Crystal, Symmetry, Functional, GH [GPa], Isotropic Young's modulus in the Voigt–Reuss–Hill (VRH) scheme [GPa], Highest zone-center phonon frequency of the computed cell [cm⁻¹], Isotropic Poisson ratio (VRH), Isotropic aggregate VP [km s⁻¹], Polycrystalline shear wave velocity [km s⁻¹]
NiRh2W, No. 38, PET-OMat-S (machine-learned potential), 122.9, 319.8, 265.6, 0.301, 5.623, 3.002